First-principles data

| Crystal | Symmetry | System | Method | Minimum C-Al distance [Å] | Minimum C-Sc distance [Å] | Distance between the C atom and the closest Al site of the perfect lattice [Å] | C hop length [Å] |
|---|---|---|---|---|---|---|---|
| Al3Sc | Pm-3m | C migration by the interstitial mechanism, at the highest saddle for diffusion in three dimensions, C next to 3 Al and 2 Sc | DFT (r2SCAN) | 1.87 | 2.15 | 1.53 | 1.67 |